Calculated properties

DFT-LDA gives the barium silver arsenide Ba2AgAs [Fm-3m, cubic] (remark: doubtful: it includes the strain energy of another functional's geometry) a formation energy per atom of -0.70 eV atom⁻¹.
r2SCAN+SOC gives the magnesium vanadium iodide MgVI4 [R-3m, rhombohedral] a max. atomic spin moment ms of 2.689 μB and a maximum on-site orbital magnetic moment (absolute value) of 0.012 μB.
DFT (PBEsol) predicts that GaAl2BSb4 [R3m, rhombohedral] has a bulk elastic modulus of 59 GPa.
r2SCAN-L predicts that Cu2HgGeS2Te2 [Fmm2, orthorhombic] has a volume per atom of 24.5 Å3/atom.
DFT (PBEsol) predicts that Sr4P2HBr [R-3m, rhombohedral] has a second-order elastic constant C33 of 29.19 GPa, a second-order elastic constant C44 of 21.63 GPa, a Poisson's ratio (Voigt–Reuss–Hill average) of 0.235, a polycrystalline longitudinal elastic wave velocity vl of 3.807 km s⁻¹, a polycrystalline shear wave velocity of 2.239 km s⁻¹ and a Debye temperature from elastic constants of 243.5 K.
DFT (PBEsol) predicts that Fe2CoMn2Ni intermetallic [P4mm, tetragonal] (remark: doubtful; without LO-TO splitting) has a highest Γ-point phonon frequency of 278 cm⁻¹.
DFT (PBEsol) gives Ba3GeO5 [P-43m] a static relative permittivity of 17.6.
TM gives the hafnium zirconium nitride HfZrN [P3m1, trigonal] a (ρλ)_ab of 11.11 10⁻¹⁶ Ω m² and a ρ0λ along c of 9.256 10⁻¹⁶ Ω m².